We ran r²SCAN on Ba1 C2 N2 O2 (space group R-3c) and found that its distance to the next valence band is 0.00 eV.